Compound	Case	Functional	Remark	Lower limit of log10 of the uptake rate on F-covered TiN over that on SiOCH (250 °C)	Lower limit of log10 of the uptake rate on F-covered TiN over that on SiOCH (350 °C)	Upper limit of log10 of the uptake rate on F-covered TiN over that on SiOCH (250 °C)	Upper limit of log10 of the uptake rate on F-covered TiN over that on SiOCH (350 °C)
TiN(111), with a full layer of F in the places of the next N versus methylated amorphous SiO2 (a model of SiOCH), with 2.8 Si-CH3 and 1.4 OH per nm²	initial uptake of tricarbonyl(2,3-dimethylbutadiene)ruthenium with no inhibitor, precursor partial pressure 10 Pa	transition-state theory on r2SCAN+rVV10 (no better than guessing on published processes)	this method missed its lab check on sticking probabilities; first steps on ideal surfaces, not a film's selectivity; one patch of a glass that a learned potential made; the limits are for a further step that takes 1 s or no time; the slab may have a lower form; this approach missed its lab check on selectivity; uptake on F-covered TiN may be too high; uptake on SiOCH may be too low	-4.2	-3.1	-2.5	-0.5